Calculated properties

Task: estimate the GGA-PBEsol result for a $\mathrm{v_{V}}^{0}$ center in VCr$_3$ [No. 63] (cell size N$_{atoms}$ = 32).
Answer: density of states within about 0.4 eV of the Fermi level 0.762 states/eV per atom

Q: What does optB88-vdW give for a $\mathrm{Ru_{Rh}}$ center (11-fold site) in ScRh$_6$P$_4$ [No. 174] (on 1 of 18 sublattice sites)?
A: The density of states within about 0.4 eV of the Fermi level is 0.479 states/eV per atom.